r2SCAN+rVV10 run on manganese vanadium sulfide MnVS₄ [C2/m] finished: M_tot (monolayer) = 4.01 μB per formula unit, single-layer thickness (outermost atoms, center to center) = 2.74 Å, interlayer distance in the bulk crystal = 5.56 Å, shortest interlayer contact distance d_min = 3.42 Å
r2SCAN+U+rVV10 run on InCrF6 [C2/m] finished: M_tot (monolayer) = 3 μB per formula unit, single-layer thickness (outermost atoms, center to center) = 2.52 Å, interlayer distance in the bulk crystal = 4.04 Å, shortest interlayer contact distance d_min = 2.80 Å
r2SCAN+rVV10 run on CrPSe₄ [C2/m] finished: M_tot (monolayer) = 3 μB per formula unit, single-layer thickness (outermost atoms, center to center) = 3.91 Å, interlayer distance in the bulk crystal = 6.42 Å, shortest interlayer contact distance d_min = 3.73 Å
r2SCAN+rVV10 run on BaSrPdZn intermetallic [R3m] finished: M_tot (monolayer) = 0.26 μB per formula unit, single-layer thickness (outermost atoms, center to center) = 4.10 Å, relaxation strain of the exfoliated layer = 0.0 %, interlayer distance in the bulk crystal = 8.10 Å, shortest interlayer contact distance d_min = 4.72 Å
r2SCAN+rVV10 run on C₁₈H₁₆CoN₆O₂S₂ [P1̄] finished: M_tot (monolayer) = 3 μB per formula unit, single-layer thickness (outermost atoms, center to center) = 7.17 Å, interlayer distance in the bulk crystal = 6.52 Å, shortest interlayer contact distance d_min = 2.05 Å
r2SCAN+U+rVV10 run on Mn3(SeO3)4 [P-1] finished: M_tot (monolayer) = 13 μB per formula unit, single-layer thickness (outermost atoms, center to center) = 5.93 Å, interlayer distance in the bulk crystal = 6.73 Å, shortest interlayer contact distance d_min = 2.65 Å
r2SCAN+rVV10 run on MnP₂S₆ [R3] finished: M_tot (monolayer) = 3 μB per formula unit, single-layer thickness (outermost atoms, center to center) = 3.13 Å, relaxation strain of the exfoliated layer = 0.2 %, interlayer distance in the bulk crystal = 6.36 Å, shortest interlayer contact distance d_min = 3.72 Å
r2SCAN+rVV10 run on hafnium niobium telluride HfNbTe₄ [C2/m] finished: M_tot (monolayer) = 0.89 μB per formula unit, single-layer thickness (outermost atoms, center to center) = 3.59 Å, interlayer distance in the bulk crystal = 6.81 Å, shortest interlayer contact distance d_min = 3.89 Å
r2SCAN+rVV10 run on iron chromium telluride FeCrTe₄ [P2/m] finished: M_tot (monolayer) = 4.9 μB per formula unit, single-layer thickness (outermost atoms, center to center) = 3.22 Å, interlayer distance in the bulk crystal = 5.87 Å, shortest interlayer contact distance d_min = 3.67 Å
r2SCAN+rVV10 run on CrTeSe [P2₁/m] finished: M_tot (monolayer) = 2.59 μB per formula unit, single-layer thickness (outermost atoms, center to center) = 3.39 Å, interlayer distance in the bulk crystal = 5.90 Å, shortest interlayer contact distance d_min = 3.59 Å
r2SCAN+rVV10 run on Mn₂Te₂Se [R3̄m] finished: M_tot (monolayer) = 8 μB per formula unit, single-layer thickness (outermost atoms, center to center) = 6.41 Å, relaxation strain of the exfoliated layer = -0.6 %, interlayer distance in the bulk crystal = 9.68 Å, shortest interlayer contact distance d_min = 3.97 Å
r2SCAN+rVV10 run on vanadium sulfide VS₂ [P6₃/mmc], layer: kind 1 of 2 finished: M_tot (monolayer) = 1 μB per formula unit, single-layer thickness (outermost atoms, center to center) = 2.86 Å, relaxation strain of the exfoliated layer = 1.4 %, interlayer distance in the bulk crystal = 5.90 Å, shortest interlayer contact distance d_min = 3.51 Å
r2SCAN+rVV10 run on copper niobium selenide Cu₂NbSe₄ [P4̄2m] finished: M_tot (monolayer) = 1 μB per formula unit, single-layer thickness (outermost atoms, center to center) = 2.66 Å, relaxation strain of the exfoliated layer = -0.3 %, interlayer distance in the bulk crystal = 5.14 Å, shortest interlayer contact distance d_min = 3.77 Å
r2SCAN+rVV10 run on BaCaNiGa intermetallic [R3m] finished: M_tot (monolayer) = 0.37 μB per formula unit, single-layer thickness (outermost atoms, center to center) = 3.86 Å, interlayer distance in the bulk crystal = 7.99 Å, shortest interlayer contact distance d_min = 4.55 Å
r2SCAN+rVV10 run on barium indium oxide Ba₄InO [Cmcm] finished: M_tot (monolayer) = 1.01 μB per formula unit, single-layer thickness (outermost atoms, center to center) = 7.66 Å, interlayer distance in the bulk crystal = 10.11 Å, shortest interlayer contact distance d_min = 3.89 Å
r2SCAN+rVV10 run on VP5O15 [P21/m] finished: M_tot (monolayer) = 2 μB per formula unit, single-layer thickness (outermost atoms, center to center) = 11.40 Å, relaxation strain of the exfoliated layer = 0.0 %, interlayer distance in the bulk crystal = 8.38 Å, shortest interlayer contact distance d_min = 2.84 Å